- Hf3Ti3Mo2N8 [P2/m]: SOGGA (remark: doubtful: the cell and its end members may not have kept one structure) energy of mixing from Ti3MoN4 and Hf3MoN4 in the R-3m structure 21.47 meV/atom
- Hf5TiMo2N8 [P2/m]: DFT-PBEsol (remark: doubtful: the cell and its end members may not have kept one structure) energy of mixing from Ti3MoN4 and Hf3MoN4 in the R-3m structure 4.020 meV/atom
- monoclinic MoTi2HfN4 [P2/m, monoclinic]: DFT-PBEsol (remark: doubtful: the cell and its end members may not have kept one structure) energy of mixing from Ti3MoN4 and Hf3MoN4 in the R-3m structure 11.94 meV/atom